Computed values

According to HSE12, TaNb2C3 (P-62c) (remark: doubtful: the cell and its end members may not have kept one structure) has a ΔH_mix relative to TaC (P-62m) and NbC (P-62m) of -15.26 meV atom⁻¹.